DFT results

Rb2HfO3 (space group No. 63) was studied in r2SCAN shifted to the HSE06 gap, where its direct-transition absorption onset at α = 1 × 10⁴ cm⁻¹ equals 5.65 eV, its calculated absorption onset relative to the band gap equals 0.60 eV, its direct-transition absorption onset at α = 10 × 10⁴ cm⁻¹ equals 6.27 eV, its α_dir(589 nm) equals 0.00 per μm and its photovoltaic efficiency limit of a 0.5 μm film from direct optical transitions equals 0.0 %.

LiVOF4 (space group No. 14) was studied in r2SCAN shifted to the HSE06 gap, where its direct-transition absorption onset at α = 1 × 10⁴ cm⁻¹ equals 5.39 eV, its calculated absorption onset relative to the band gap equals 0.07 eV, its direct-transition absorption onset at α = 10 × 10⁴ cm⁻¹ equals 5.72 eV, its α_dir(589 nm) equals 0.00 per μm and its photovoltaic efficiency limit of a 0.5 μm film from direct optical transitions equals 0.0 %.

Within r2SCAN shifted to the HSE06 gap, YBiO3 (space group No. 62) is found to have a direct-transition absorption onset at α = 1 × 10⁴ cm⁻¹ of 4.36 eV, a calculated absorption onset relative to the band gap of 0.42 eV, a direct-transition absorption onset at α = 10 × 10⁴ cm⁻¹ of 4.53 eV, an α_dir(589 nm) of 0.00 per μm and a photovoltaic efficiency limit of a 0.5 μm film from direct optical transitions of 0.0 %.

Within r2SCAN+rVV10 shifted to the HSE06 gap, C20H15AuN2Sn (space group No. 15) is found to have a direct-transition absorption onset at α = 1 × 10⁴ cm⁻¹ of 4.96 eV, a calculated absorption onset relative to the band gap of 0.11 eV, a direct-transition absorption onset at α = 10 × 10⁴ cm⁻¹ of 5.19 eV, an α_dir(589 nm) of 0.00 per μm and a photovoltaic efficiency limit of a 0.5 μm film from direct optical transitions of 0.0 %.

Within r2SCAN shifted to the HSE06 gap, Gd5O4(TeO3)2Br3 (space group No. 12) is found to have a direct-transition absorption onset at α = 1 × 10⁴ cm⁻¹ of 4.61 eV, a calculated absorption onset relative to the band gap of 0.02 eV, a direct-transition absorption onset at α = 10 × 10⁴ cm⁻¹ of 4.67 eV, an α_dir(589 nm) of 0.00 per μm and a photovoltaic efficiency limit of a 0.5 μm film from direct optical transitions of 0.0 %.

Within r2SCAN+rVV10 shifted to the HSE06 gap, C30H36Cl4Mn2N6 (space group P-1) is found to have a direct-transition absorption onset at α = 1 × 10⁴ cm⁻¹ of 3.79 eV, a calculated absorption onset relative to the band gap of 0.20 eV, a direct-transition absorption onset at α = 10 × 10⁴ cm⁻¹ of 5.69 eV, an α_dir(589 nm) of 0.00 per μm and a photovoltaic efficiency limit of a 0.5 μm film from direct optical transitions of 0.3 %.

KCuThS3 (space group No. 63) was studied in r2SCAN shifted to the HSE06 gap, where its direct-transition absorption onset at α = 1 × 10⁴ cm⁻¹ equals 3.39 eV, its calculated absorption onset relative to the band gap equals 0.40 eV, its direct-transition absorption onset at α = 10 × 10⁴ cm⁻¹ equals 3.87 eV, its α_dir(589 nm) equals 0.00 per μm and its photovoltaic efficiency limit of a 0.5 μm film from direct optical transitions equals 1.9 %.

Within r2SCAN+rVV10 shifted to the HSE06 gap, Rb2NaNpCl6 (space group No. 14) is found to have a direct-transition absorption onset at α = 1 × 10⁴ cm⁻¹ of 4.98 eV, a calculated absorption onset relative to the band gap of 1.16 eV, a direct-transition absorption onset at α = 10 × 10⁴ cm⁻¹ of 5.05 eV, an α_dir(589 nm) of 0.00 per μm and a photovoltaic efficiency limit of a 0.5 μm film from direct optical transitions of 0.0 %.

Within r2SCAN shifted to the HSE06 gap, RbMgScF6 (space group No. 74) is found to have a direct-transition absorption onset at α = 1 × 10⁴ cm⁻¹ of 8.58 eV, a calculated absorption onset relative to the band gap of 0.28 eV, a direct-transition absorption onset at α = 10 × 10⁴ cm⁻¹ of 9.16 eV, an α_dir(589 nm) of 0.00 per μm and a photovoltaic efficiency limit of a 0.5 μm film from direct optical transitions of 0.0 %.

Ba2AgO2Cl (space group R-3m) was studied in r2SCAN+rVV10 shifted to the HSE06 gap, where its direct-transition absorption onset at α = 1 × 10⁴ cm⁻¹ equals 4.13 eV, its calculated absorption onset relative to the band gap equals 0.10 eV, its direct-transition absorption onset at α = 10 × 10⁴ cm⁻¹ equals 4.25 eV, its α_dir(589 nm) equals 0.00 per μm and its photovoltaic efficiency limit of a 0.5 μm film from direct optical transitions equals 0.0 %.

C13H23N3O3 (space group P1) was studied in r2SCAN+rVV10 shifted to the HSE06 gap, where its direct-transition absorption onset at α = 1 × 10⁴ cm⁻¹ equals 6.20 eV, its calculated absorption onset relative to the band gap equals 0.09 eV, its direct-transition absorption onset at α = 10 × 10⁴ cm⁻¹ equals 6.23 eV, its α_dir(589 nm) equals 0.00 per μm and its photovoltaic efficiency limit of a 0.5 μm film from direct optical transitions equals 0.0 %.

Within r2SCAN+rVV10 shifted to the HSE06 gap, PdMo(NH3)4O4 (space group No. 141) is found to have a direct-transition absorption onset at α = 1 × 10⁴ cm⁻¹ of 5.59 eV, a calculated absorption onset relative to the band gap of 0.53 eV, a direct-transition absorption onset at α = 10 × 10⁴ cm⁻¹ of 6.11 eV, an α_dir(589 nm) of 0.00 per μm and a photovoltaic efficiency limit of a 0.5 μm film from direct optical transitions of 0.0 %.